According to optB86b-vdW, In2Al2PSb3 [R3m, no. 160] has a DOS within ~0.2 eV of EF of 0.049 states/eV per atom.

At the PET-MAD-S 1.6 (machine-learned potential) level, WInO4 [Cmmm, no. 65] (biaxially strained by +1% in the (001) plane) shows a lowest zone-centre optic mode frequency (negative when imaginary) of 117.3 cm-1.

According to GGA-PBEsol, V3B4 [Immm, no. 71] (same cell size and shape as Ti3B4) has a DOS within ~0.2 eV of EF of 0.502 states/eV per atom.

At the SevenNet-0 (machine-learned potential) level, ZrSiC2 [R3m, no. 160] (remark: without LO-TO splitting) shows a highest phonon wavenumber at q = 0 (without LO–TO splitting) of 761 cm-1.

According to GGA-PBEsol, BaZrSi2O7 [C2, no. 5] (same cell size and shape as SrZrSi2O7) (remark: without LO-TO splitting) has a highest phonon wavenumber at q = 0 (without LO–TO splitting) of 989 cm-1.

According to HISS+SOC, Mg5ZnTe6 [P-31m, no. 162] (+1% [0001] uniaxial strain) has a calculated VBM–CBM gap of 0.56 eV.

According to GGA-PBEsol, Na3BiS4 [I-42m] has a bulk modulus B of 22 GPa.

At the r²SCAN level, Ag4Al3 [Immm, no. 71] (biaxially strained by +1% in the (001) plane) shows a first-shell Ag bond distance (max.) of 3.005 Å and a (001) out-of-plane strain of -0.771 %.

At the r2SCAN+SOC level, Rb2SiGeH6 [Pm, no. 6] shows a directional harmonic mean hole mass ⟨1/mh*⟩⁻¹ of 1.121 mₑ.

At the HISS level, MoPd2 [Immm, no. 71] shows a DOS within ~0.2 eV of EF of 0.485 states/eV per atom and a ⟨vF⟩ of 6.295 10⁵ m/s.

According to LDA, GeSi3 [P-4m2] has an average volume per atom of 20.4 Å³ per atom.

At the HSEsol level, ScZrSnC [P-3m1] shows a DOS within ~0.2 eV of EF of 0.358 states/eV per atom.

At the GGA-PBEsol level, BaSb2B2O7 [R32] shows an a-axis lattice constant of 5.064 Å, a c lattice constant of 22.13 Å, a volumetric mass density of 5.213 g cm⁻³ and a mean nearest-neighbour (NN) spacing of 1.666 Å.

According to PBEsol+SOC, ScRuCo2C [P4/mmm, no. 123] (biaxially strained by -1% in the (001) plane) has a total magnetic moment per atom of 0.19 Bohr magnetons per atom.

At the r²SCAN level, Sc3Pd [Immm, no. 71] shows an average volume per atom of 21.1 Å³ per atom.

At the r²SCAN level, Sn4PbS2Se3 [Imm2, no. 44] shows a first-shell Pb bond distance (max.) of 3.159 Å.